Simulation summary

compound & system & theory & remark & result \\
\hline
OH-terminated amorphous InGaZnO₄ (6.9 OH/nm²) & reaction O-H* + O-AlMe2* → (O)2AlMe* + CH4 (later ligand exchange; following O-H* + AlMe3 → O-AlMe2* + CH4; the grafted Al is bonded to one O and one OH of the surface), lateral cell area of 1.16 nm² & r2SCAN+rVV10 & not checked against measurements; one patch of a glass that a learned potential made & reaction energy to the separated products -0.57 eV; energy of reaction to the adsorbed products (desorption not included) -0.72 eV; product desorption energy 0.15 eV \\
the reaction CH3C(CH2)C(CH3)CH3* → dmbd* + H* on Ru/Si-terminated CsCl-type RuSi(110) & dmbd: 2,3-dimethylbutadiene & r2SCAN+rVV10//rev-vdW-DF2 & not checked against measurements & ΔE of reaction with adsorbates at infinite separation -0.06 eV \\
splitting of chemisorbed CH₂CH into adsorbed CH₂C and a hydrogen adatom on Al-terminated RuAl(100) & - & r2SCAN+rVV10//rev-vdW-DF2 & not checked against measurements & ΔE of reaction with adsorbates at infinite separation 0.78 eV \\
methylated a-SiO₂ representing SiOCH, with surface densities of 2.8 nm⁻² for Si-CH₃ and 1.4 nm⁻² for OH & reaction O-H* + Ru(cymene)(chd) → O-Ru(chd)(cymene·H)* (Ru(cymene)(chd) = (1,3-cyclohexadiene)(p-cymene)ruthenium) at a full inhibitor layer of acetic acid (bound by AcOH + OH* → C2H3O2* + H2O; 0.7 per nm²), slab cell with a surface area of 1.45 nm² & HSE06-D3(BJ)//r2SCAN+rVV10 & not checked against measurements; one patch of a glass that a learned potential made; the slab may have a lower form & final-state energy with products adsorbed, relative to reactants at infinite separation 0.72 eV \\